According to PBEsol on HSE06 geometries, a defect pair of a substitutional calcium impurity at the hafnium site and a substitutional tantalum impurity at the hafnium site in monoclinic HfO2 (P21/c) (charge 0, spin 1/2, about C1 symmetry, nucleus: Ta with 7 O at 1.87 to 2.24 Å, part of the defect, 3.85 Å from the atom with the most spin) (remark: this charge is never the stable one) has a site spin magnetisation (Voronoi-cell integration) of -0.001 electrons. According to harmonic transition-state theory on RPBE//rev-vdW-DF2, the dissociation of adsorbed SiHCl2 into adsorbed SiHCl and Cl on Rh(100) (remark: further bonds break past the saddle) has a base-10 logarithm of the forward reaction rate constant in s⁻¹ at 200 °C of 12.0, a base-10 logarithm of the forward reaction rate constant in s⁻¹ at 300 °C of 12.1, a base-10 logarithm of the forward reaction rate constant in s⁻¹ at 400 °C of 12.1 and a log10(k_rev/s⁻¹) at 300 °C, per site at unit coverages of 6.5. At the HSE06 on r2SCAN+rVV10 geometries level, polar orthorhombic Hf0.5Zr0.5O2 (space group Pca2_1) with 3.12% of the cations replaced by La and 3.12% by P (no applied stress, one quasirandom Hf15Zr15LaPO64 supercell, single-domain homogeneous reversal by way of the T phase (P4_2/nmc)) shows a calculated energy gap (at the transition state) of 5.65 eV. According to HSE06 on r2SCAN geometries, an O atom (bonded to 3 In at 2.07 to 2.14 Å) in amorphous indium-zinc oxide (5:1 In:Zn) (defect-free, melt-quenched sample 7) (remark: such values missed their lab check; a learned potential made the glass) has a NQCC C_Q for ¹⁷O of 4.04 MHz. At the r2SCAN on HSE06 geometries level, a defect pair of a substitutional titanium impurity at the zirconium site and an oxygen self-interstitial in baddeleyite (ZrO2) (charge +1, spin 1/2, about C1 symmetry, nucleus: Zr with 8 O at 2.10 to 2.37 Å, 2.2 Å from the atom with the most spin) (remark: the isotropic part is numerically unsure by about 3 MHz; the isotropic part lacks core polarization; in a test radical the isotropic part was over 25% off the all-electron value) shows a ⁹¹Zr Fermi contact term A_iso of 8.25 MHz. According to HSE06-D3(BJ)//r2SCAN+rVV10, the reaction H* + H* → H2(g) (recombinative desorption) at two neighbouring top atoms (N-H and N-H) on H/InN(000-1) (3/4 ML H, 1.30 nm² supercell) (remark: r2SCAN+rVV10 missed its lab check on barriers; a spin crossing wasn't calculated) has an energy barrier of 5.15 eV. At the r2SCAN meta-GGA level, an O atom (bonded to 4 Ga; 3.48 Å from the defect) at interstitial H (charge -1; as H on metal; nearest metals Ga at 1.6 Å, Ga at 2.8 Å, Ga at 2.9 Å, Ga at 3.0 Å and Ga at 3.2 Å) in Ga2O3 with an amorphous structure (remark: not checked against measurements; a learned potential made the glass; usually not the lowest form at this charge; without the cell's charged background, about 0.2 eV higher per unit of positive charge; with the core hole its sign may differ) shows an initial-state O 1s core-level binding energy shift relative to the O average in the defect-free film of 0.25 eV and an initial-state ΔBE(O 1s) vs. the same atom without the defect of -0.29 eV. At the r2SCAN meta-GGA level, an As vacancy decorated with 2 F near the interface of Al2O3 on an As-terminated GaAs(001) substrate (0.7 Å below the upper Al2O3/As-terminated GaAs(001) interface (interface 1), in the GaAs) (remark: one site in one model; includes a wider rearrangement of the stack; the defect moves or rebonds away from this site; not checked against measurements) shows a binding energy (positive if bound) relative to 2 separate atoms of interstitial F 8.9 Å into the GaAs (Fermi level at mid-gap of GaAs) of 6.07 eV and a binding energy (positive if bound) relative to 2 separate atoms of interstitial F 8.9 Å into the GaAs (Fermi level at the CBM of GaAs) of 4.71 eV. At the rev-vdW-DF2 level, the reaction Ni(iPr-dad)2* → Ni(CH3CH(CH3)NCHCHNC(CH3)CH3)(iPr-dad)* + H* on Ni/Si-terminated NiSi(111) precovered with 7.8 Ni per nm² (1.54 nm² cell, iPr-dad: 1,4-diisopropyl-1,4-diazabutadiene) (remark: the barrier may be too high, as the path starts above the reactants' lowest state) shows a carbon-hydrogen distance in the activated complex (bond being broken) of 1.54 Å, a ν‡ (magnitude of the imaginary frequency, fixed slab) of 682 cm^-1, a net Bader charge of the adsorbate at the transition state of -0.76 e and an E_ZPE(TS) − E_ZPE(IS) of -0.17 eV. At the PBEsol ΔSCF on HSE06 geometries level, an N atom (bonded to 1 Si at 1.76 Å and 3 Ga at 1.98 to 2.04 Å; bonded to the added Si; 1.4 Å into the GaN from the interface at the Ga face (0001) of GaN) at a Ga dangling bond (backed by three N) with Si in place of the Ga (charge +1; spin moment 1 μB; 0.9 Å into the GaN from the interface at the Ga face (0001) of GaN) in a stack of SiO2 on the polar faces of GaN (remark: atoms' shifts narrowly missed their lab check; one small model of the interface; the mean of any spin-split line) shows a ΔBE(N 1s) vs. the interior average of defect-free GaN of 0.58 eV. At the ωB97M-V//r2SCAN+rVV10 level, the reaction H* + H* → H2(g) (recombinative desorption) at two top atoms that face each other across a trough (In-H and P-H) on otherwise clean InP(110) surface (cell cross-section 1.47 nm² parallel to the surface) (remark: not checked against measurements) shows a reaction energy ΔE_r to the isolated products of -0.01 eV, a reaction energy ΔE before by-product desorption, products adsorbed of -0.13 eV and a product desorption energy of 0.12 eV. According to rev-vdW-DF2, the CHCN* → CHC* + N* step on the (101) face of Al/Cu-terminated θ-CuAl2 (remark: not checked against measurements; the surface itself rearranges) has a ΔE of reaction with adsorbates at infinite separation of -0.03 eV. At the rev-vdW-DF2 level, single-layer GaS stacked on polar single-layer CuBiP2S6 (√3×√3 on 1×1, 30° twist, polar layer lattice-matched by strain, its polarization P directed away from GaS, contact at its Cu-free surface) (remark: not checked against measurements; this method probably binds layers somewhat too strongly) shows a layer-layer binding energy of 16.13 meV Å⁻². At the PBEsol ΔSCF on r2SCAN+rVV10 geometries level, a C atom (in C2H6Al; bonded to 3 H and Al; one of 2 alike) of the adsorbed product of the step O-H* + AlMe3 → O-AlMe2* + CH4 on amorphous Al2O3 with a surface OH density of 7.2 nm⁻² (coverage 0.90 × 10¹⁴ cm⁻²) (remark: its lab check passed, but had no case like this; one small patch, and a learned potential made the glass; the surface is metastable, as it has a lower form; the product may have lower forms) shows an E_B(C 1s) (adsorbate-free surface E_vac = 0, calibrated to one experimental line) of 288.68 eV. At the r2SCAN meta-GGA level, H_i close to the Si(001)–Si2N2O boundary (0.4 Å into the amorphous Si2N2O from interface 2, bonded to 1 N at charge +1, bonded to 1 N at charge -1, Fermi level at the VBM of Si, against H2 molecules) (remark: one site in one model; not checked against measurements) shows a formation energy (q = +1) of -0.80 eV. According to ωB97M-V//ωB97X-D3(BJ), the gas-phase protolysis Ta((CH3)3CN)(N(CH3)2)3 + CH3OH → Ta((CH3)3CN)(N(CH3)2)2(CH3O) + HN(CH3)2 (remark: this method missed its lab check on activation energies) has an enthalpy of activation at 298 K (singlet pathway, from separated reactants) of -25.3 kJ/mol.